Simulation summary

Formula & Symmetry & System & Functional & Remark & Result \\
\hline
Ba3ScBi2O9 & P-3m1 & neutral Sc-on-Ba antisite (site 2 of 2), 30-atom cell & optB88-vdW & - & density of states within about 0.4 eV of the Fermi level 0.057 states/eV per atom \\
CdNiF4 & Cmmm & (010) surface, 10.4 Å film & r2SCAN+rVV10 & - & net moment 0.3 μB per atom \\
tetragonal BaMg$_6$Sn$_2$ & P4/mmm & Ag incorporated on the Mg sublattice (Ag$_\text{Mg}$) (14-fold site), sublattice concentration 1/24 & MS1 & doubtful: it includes the strain energy of another functional's geometry & substitution energy -0.4 eV \\
Sc3Co2Si4 & C2/m & (010) surface, 5.8 Å film & r²SCAN & - & work function 4.2 eV \\
orthorhombic Mg$_3$Ga$_{13}$ & Amm2 & neutral Ga vacancy (V$_\text{Ga}$) (site 1 of 7), 32-atom supercell, Mg-rich conditions & r2SCAN+rVV10 & doubtful & defect formation energy 0.1 eV \\
monoclinic ordered Ga$_{2.5}$Al$_{0.5}$NAs$_2$ & Cm & - & HSE06 & doubtful: it includes the strain energy of another functional's geometry & energy of formation -0.3 eV per atom \\
MgZn3O4 & C2/m & - & rigid-ion Morse (force field) & - & volume 12 Å³ per atom \\
tetragonal Fe$_3$Pd$_5$ & P4/mmm & - & r²SCAN & - & density of states within about 0.4 eV of the Fermi level 0.638 states/eV per atom; spin polarisation near the Fermi level -59.50 %; largest spin moment on one atom 3.256 μB \\
cubic Nb$_6$WRh & Pm$\bar{3}$ & neutral Rh-on-Nb antisite defect (Rh$_\text{Nb}$), 32-site supercell, all Δμ = 0 relative to the elemental phases & PBEsol & - & defect formation energy -0.5 eV \\
triclinic Sc$_2$AsPS$_8$ & P1 & - & HSE06+D3 & - & calculated band gap 2.6 eV \\
rhombohedral MgPd$_6$Ga$_8$ & R$\bar{3}$ & - & HSE06 & - & calculated band gap 0.0 eV \\
orthorhombic MoPd$_5$ & Cmmm & - & PBEsol & - & volume 15 Å³ per atom \\